At the HSE06-D3(BJ)//r²SCAN+rVV10 with a CCSD(T) cluster correction level, the etch step F(g) → F (on its neighbour Si), with the surface's Si-Si parted (the first reaction of F• near the Si-Si back bond of (*Si)2SiF2; once the site has reacted with 1 F2) on (2×1) Si(100) with F on every dimer atom, one each (in-plane supercell area: 1.18 nm2) (remark: not checked against measurements) shows a reaction energy with the separated reactants as the zero of energy of -2.89 eV.
According to rev-vdW-DF2, the reaction CH2N* → HCN* + H* on Al/Rh-terminated RhAl(110) (remark: not checked against measurements) has an energy change of the surface reaction, each species adsorbed on its own of 0.23 eV.
According to r²SCAN+rVV10//rev-vdW-DF2, CH₃C(CH)CH₂(ads) → CH₂C(CH)CH₂(ads) + H(ads) on IrAl(110) with mixed Al/Ir termination (remark: not checked against measurements) has an energy change of the surface reaction, each species adsorbed on its own of 0.20 eV.
According to r²SCAN+rVV10, the reaction O-H* + MoF6 → O-MoF5* + HF on amorphous MoO3 with 4.1 OH per nm² (a model of molybdenum's native oxide) (1.46 nm² cell) (remark: not checked against measurements; one patch of a glass that a learned potential made) has a reaction energy between isolated reactants and isolated products of -0.03 eV.